First-principles data

- low-density a-InGaZnO4 (ρ = 5.24 g/cm³), O atom (bonded to 1 In, 1 Ga and 1 Zn at 1.84 to 2.09 Å), defect-free, melt-quenched sample 7: r2SCAN (remark: such values missed their lab check; a learned potential made the glass) quadrupole coupling C_Q of ¹⁷O 5.71 MHz, field-gradient asymmetry η 0.64